compound  system  theory  remark  result
gas-phase reaction HfF(OH)3 → HfF(OH)2 + OH  -  PBE0-D3(BJ)  not checked against measurements  bond dissociation enthalpy at 298 K 527.3 kJ/mol; reaction entropy at 298 K and 1 bar 150 J/(mol K)
gas-phase reaction AlCl2(OSiH3) → AlCl(OSiH3) + Cl  -  CCSD(T)//PBE0-D3(BJ)  not checked against measurements  bond dissociation enthalpy at 298 K 485.4 kJ/mol
gas-phase reaction SbCl2I → SbCl2 + I  -  PBE0-D3(BJ)  -  bond dissociation enthalpy at 298 K 212.8 kJ/mol; reaction entropy at 298 K and 1 bar 125 J/(mol K)
gas-phase reaction In(hfac) → In + hfac  hfac: hexafluoroacetylacetonato  CCSD(T)//PBE0-D3(BJ)  not checked against measurements; spin-orbit coupling is treated only roughly  bond dissociation enthalpy at 298 K 409.2 kJ/mol
the gas-phase reaction LaCl3(CO) → LaCl3 + CO  -  CCSD(T)//PBE0-D3(BJ)  not checked against measurements  bond dissociation enthalpy at 298 K 44.7 kJ/mol
the gas-phase reaction AsMe2(NCO) → AsMe2 + NCO  -  PBE0-D3(BJ)  not checked against measurements  bond dissociation enthalpy at 298 K 338.2 kJ/mol; reaction entropy at 298 K and 1 bar 162 J/(mol K)
gas-phase reaction W(NtBu)2Et2 → W(NtBu)2Et + Et  -  r²SCAN-D4//PBE0-D3(BJ)  -  bond dissociation enthalpy at 298 K 295.6 kJ/mol
gas-phase reaction MoO2Cl2(PH3) → MoO2Cl2 + PH3  -  r²SCAN-D4//PBE0-D3(BJ)  this method missed its lab check  bond dissociation enthalpy at 298 K 19.2 kJ/mol